DFT results

(101) surface of α-cristobalite SiO2 with 4.9 Q³ silanols/nm², band of the Hf-Cl stretch of Cl bonded to Hf (one mode per cell) at the reacting site after the step O-HfCl3* + NH3 → O-HfCl2(NH2)* + HCl (earlier: HfCl4 binds at O-H and loses Cl as HCl), cell area 1.6 nm² | r2SCAN+rVV10 (remark: the product may have lower forms) | mean bond length ⟨r⟩ of the stretching bonds: 2.332 Å | bond-parallel Cartesian force constant k∥ between the two bonded atoms: 13.6 eV/Å²